We ran GGA-PBEsol on V2Mn3Al [Cmmm] (remark: doubtful) and found that its heat of formation is -0.3 eV atom⁻¹.
We ran rVV10 on tetragonal MnFeTe2 [P-4m2] and found that its heat of formation is 0.0 eV atom⁻¹.